Simulation summary

Formula & Symmetry & System & Functional & Result \\
\hline
orthorhombic Ti3Ba4O10 & Fmm2, No. 42 & at T = 300 K & r2SCAN & frequency below which phonons contribute 50% of κ_L 54 cm-1; frequency below which phonons contribute 90% of κ_L 276 cm-1 \\
tetragonal NiTiY & P4/nmm, No. 129 & - & r2SCAN & superconducting critical temperature T_c at μ* = 0.10 1.7 K; superconducting critical temperature T_c at μ* = 0.16 0.48 K \\
rhombohedral TaLi7O6 & R3, No. 146 & holes & HSE06+SOC & S at carrier concentration 1e+18 cm⁻³ and T = 600 K 733 μV K⁻¹; S at carrier concentration 1e+19 cm⁻³ and T = 600 K 536 μV K⁻¹; S at carrier concentration 1e+20 cm⁻³ and T = 600 K 342 μV K⁻¹; S at carrier concentration 1e+21 cm⁻³ and T = 600 K 177 μV K⁻¹ \\
monoclinic Ta2BaO6 & C2/m, No. 12 & at T = 600 K & r2SCAN & a-axis phonon thermal conductivity κ_ph 2.2 W m⁻¹ K⁻¹; LTC along the b-axis 3.6 W m⁻¹ K⁻¹; lattice part of the thermal conductivity along c 1.6 W m⁻¹ K⁻¹ \\